When the gas-phase reaction WOF4(NH3) → WOF4 + NH3 is calculated with a collision-limit estimate on ωB97M-V//PBE0-D3(BJ) (remark: not checked against measurements), the log10 of the upper limit to the high-pressure-limit rate constant (s⁻¹) at 200 °C is 5.5, the log10 of the upper limit to the high-pressure-limit rate constant (s⁻¹) at 300 °C is 7.5 and the log10 of the upper limit to the high-pressure-limit rate constant (s⁻¹) at 400 °C is 8.8.
We ran r2SCAN ΔSCF on r2SCAN+rVV10 geometries on a Cl atom (in Cl3Hf; bonded to Hf, and to Y of the surface; one of 2 alike) of reacted HfCl4 (split into Cl3Hf (on O and Y) and Cl (on Y)) on hydroxylated (111) surface of bixbyite-type Y₂O₃ with a bridging OH coverage of 3.1 nm⁻² (coverage = 0.52/nm2) (remark: not checked against measurements; other products may be lower) and found that its ΔBE(Cl 2p3/2) vs. Cl bonded to Hf in HfCl₄(g) is -3.99 eV, its initial-state contribution to the Cl 2p3/2 core-level shift relative to Cl bonded to Hf in gas-phase HfCl₄ is -2.96 eV and its Cl 2p3/2 BE shift due to final-state effects, referenced to Cl bound to Hf in HfCl₄ vapor is -1.03 eV.
We ran PBEsol on HSE06 geometries on a complex of a vacant O site and a La-for-Zr substitution in zircon-type ZrSiO₄ (charge -2, spin 1/2, about Cs symmetry, nucleus: Zr with 7 O at 2.13 to 2.32 Å, with the most spin) (remark: hardly checked against measurements for such a metal; much of the isotropic part may be the PAW potential's error; the isotropic part is numerically unsure by about 3 MHz; the orbital term is left out, and may be large; the isotropic part lacks core polarization) and found that its isotropic component of the ⁹¹Zr hyperfine tensor is -16.9 MHz.
When the reaction Rh(cyclo[CH2CHCHCHCHCH])(MeCp)* → Rh(MeCp)* + cyclo[CH2CHCHCHCHCH]* on Rh(100) is calculated with optB88-vdW//rev-vdW-DF2 (remark: this method puts whole depositions too far uphill; a bond is so stretched that an adsorbate may be little more than its pieces; a ligand is bound by another atom than usual; an adsorbate's ring lies on the surface, and has nearly left its metal), the energy change of the surface reaction, each species adsorbed on its own is -0.45 eV.
We ran rev-vdW-DF2 on the transition state for diffusion of H into the Si-terminated hexagonal MoSi2(10-11) surface (1.4 H atoms per nm², between the lowest-energy surface and subsurface (depth ≤ 2.15 Å) sites) and found that its largest host-lattice atomic displacement u_max is 1.20 Å and its energy penalty for host lattice deformation is 0.59 eV.
We ran GGA-PBEsol on the band of the rock of CH3 bonded to Al (the 2nd highest in wavenumber of 3 such; 4 modes per cell) at the reacting site after the step O-SiMe3* + Al2Me6 → O-Al2Me5* + SiMe4 (earlier: SiMe3(NMe2) binds at O-H and loses NMe2 as HNMe2) on hydroxylated alpha-Al₂O₃ (0001) carrying 15.3 × 10¹⁴ bridging OH/cm² (cell covering 1.4 square nanometres) (remark: not checked against measurements; the product may have lower forms) and found that its infrared intensity I⊥ (per cell, field perpendicular to the surface plane) is 100 km/mol.
When (Zn, Si)-codoped w-AlN with Zn on 16.7% and Si on 16.7% of cation sites ((0001)-oriented film at -2% epitaxial strain, biaxial, one Al₃₂Zn₈Si₈N₄₈ special quasirandom structure, uniform switching through the hexagonal layered (h-BN-type) phase) is calculated with r2SCAN+rVV10 (remark: this method missed its lab check; real films switch at far lower fields), the intrinsic Ec from the steepest slope of the path (forward) is 54.4 MV/cm and the homogeneous-switching coercive field from the path's steepest slope, backward is 56.0 MV/cm.
When a Ti-for-Bi substitution in alpha-bismuth triselenide (chemical potentials referenced to the elemental phases) is calculated with rev-vdW-DF2 with HSE06 band edges (remark: not checked against measurements), the formation energy (EF = Eg/2) is -1.90 eV and the defect charge state q (EF at midgap) is 1 e.